DFT results

DD-r²SCAN predicts that the point defect C_La in A-type lanthana (overall spin moment 0 μB when the defect charge is -1, 1 μB when it is -2, metastable arrangement when it is -1) (remark: it has rearranged away from the named sites; one charge is never the lowest (negative U); the same atoms are lower as another defect; such barriers missed their lab check, and real ones can be far lower) has a classical capture barrier from the configuration-coordinate curves (electron capture at charge -1) of 0.00 eV and a Marcus capture barrier (electron capture at charge -1) of 0.00 eV.